Compound & Space group & Case & Method & Remark & Result \\
\hline
rhombohedral IrO3 & R-3c & (11-20)-oriented surface, t_film = 4.8 Å & r2SCAN+D3(BJ)-ATM & - & work function Φ 7.01 eV \\
tetragonal ordered Ga0.25Al0.75As & I-42m & zinc dopant on an aluminum site (site 1 of 2), on 1 of 15 sublattice sites & WC & doubtful: it includes the strain energy of another functional's geometry & ΔE_sub 1.14 eV \\
Au3Ag & P63/mmc & (0001) surface, 4.8 Å film & GGA-PBEsol & - & theoretical energy gap 0.00 eV \\
trigonal WTiMo2S8 & P3m1 & neutral antisite tungsten on the molybdenum sublattice (site 2 of 2), 36-site supercell & r2SCAN+D3(BJ) & - & density of electronic states g(E) within roughly 0.4 eV on either side of the Fermi level 0.143 states/eV per atom \\
orthorhombic Ru3B & Cmcm & - & PET-OMAD-S (machine-learned potential) & - & mean atomic volume 11.5 Å3/atom \\
RuIr3Co & - & (001) film, thickness: approx. 10 Å, indexing: ordered cell, substitution: Ni for outermost Ir & DFT-LDA & - & magnetization M 0.20 μB/atom \\
hexagonal Ti2V2AlN3 & P6_3/mmc & - & r2SCAN+D3(BJ)-ATM & - & formation energy from the elements -1.45 eV/atom \\
monoclinic Hf2InTe4 & P2/m & tantalum dopant on a hafnium site (site 1 of 2), on 1 of 8 sublattice sites & HSE & - & density of electronic states g(E) within roughly 0.4 eV on either side of the Fermi level 0.282 states/eV per atom \\